* amorphous HfO2 with 6.7 OH per nm², band of the bend of OH bonded to two Hf (the 4th highest in wavenumber of 6 such; 2 modes per cell), 1.2 nm² cell: PBEsol (remark: not checked against measurements; one small patch, and a learned potential made the glass) infrared intensity (per cell, field normal to the surface) 53 km/mol
* α-cristobalite SiO2(101) surface with 4.9 single silanol groups per nm², band of the O-H stretch of OH bonded to Si (one mode per cell) at the reacting site after the step O-HfCl3* + H2O2 → O-HfCl2(OOH)* + HCl (earlier: HfCl4 binds at O-H and loses Cl as HCl), supercell cross-section 1.6 nm²: r2SCAN+rVV10 (remark: not checked against measurements; the product may have lower forms) infrared intensity (per cell, field normal to the surface) 4.5 km/mol
* otherwise H-covered Si(001)-2×1, band of the bend of GeH bonded to three Si (2 modes per cell) at the reacting site before the step I* + H* → HI(g) (at facing atoms of two dimer rows (Si-I and Ge-H)), 2.4 nm² cell: PBEsol (remark: not checked against measurements) infrared intensity (per cell, field normal to the surface) 0.2 km/mol
* amorphous InGaZnO4 with 6.9 OH per nm², band of the bend of OH bonded to Ga and In (the higher in wavenumber of 2 such; one mode per cell) at the reacting site before the step O-H* + O-HfCl3* → (O)2HfCl2* + HCl (earlier: HfCl4 binds at O-H and loses Cl as HCl), 1.2 nm² cell: PBEsol (remark: not checked against measurements; one small patch, and a learned potential made the glass) infrared intensity (per cell, field normal to the surface) 8.8 km/mol